DFT results

amorphous mixed oxide of indium, gallium and zinc in the atomic proportions 4:2:3, O atom (bonded to 2 In and 2 Zn; 2.72 Å from the defect) at interstitial H (charge +1; as a hydroxyl; nearest metals Zn at 2.3 Å, Zn at 2.4 Å, Zn at 2.4 Å, In at 2.5 Å and Ga at 3.0 Å)
functional: r2SCAN
remark: such values missed their lab check; a learned potential made the glass; the sign means little, as η is near 1
oxygen-17 quadrupolar coupling C_Q: 1.66 MHz
electric-field-gradient (EFG) asymmetry η: 0.95

gaseous GaH3(SMe2), name: (dimethyl sulfide)trihydridogallium
functional: r2SCAN-D4//ωB97X-D3(BJ)
remark: not checked against measurements; the ion is at best metastable; a dipole-bound anion wouldn't show in this basis
adiabatic electron affinity for forming the anion as weakly bound fragments: -0.10 eV

amorphous mixed oxide of indium, gallium and zinc in the atomic proportions 1:1:4, Zn atom (bonded to 3 O and 1 H; to 4 O without the defect; 1.74 Å from the defect) at an O vacancy holding one H (charge -1; as H on metal; the missing O was bonded to 1 Ga and 2 Zn; nearest metals Ga at 1.9 Å, Zn at 2.0 Å, Zn at 2.5 Å, Zn at 3.5 Å and Zn at 3.6 Å)
functional: HSE06 on r2SCAN geometries
remark: such values missed their lab check; a learned potential made the glass; metals trap two of the electrons, and in HSE06 such forms are almost never as stable as charge +1; includes a lasting rearrangement of the glass
⁶⁷Zn quadrupolar coupling constant C_Q: 16.4 MHz

imidazole adsorbed on Si0.5Ge0.5(100)-(2×1), with one H on each dimer atom, coverage 0.82 per nm², intact
functional: HSE06-D3//r2SCAN+rVV10
remark: not checked against measurements; one random arrangement of the alloy
E_ad (negative values indicate attraction to the surface): -0.40 eV